compound	symmetry	case	functional	result
tetragonal AsSb$_2$Sn$_3$	I4/mmm	neutral Sb vacancy (VSb), 30-atom cell	r2SCAN	DOS near E$_F$ (about ±0.4 eV) 0.437 states/eV per atom
cubic MnTiW$_2$	F$\bar{4}$3m	-	MACE-MPA-0 (machine-learned potential)	min. optical phonon freq. at Γ (imag. as negative) 168.6 cm-1
monoclinic CuPt$_5$(100) surface	C2/m	11.6 Å film	PBEsol	workfunction 5.8 eV
monoclinic B$_2$BaMgO$_5$	C2	-	HSE06	computed largest energy gap near the Fermi level 6.172 eV; computed electronic gap between occupied and empty levels 6.172 eV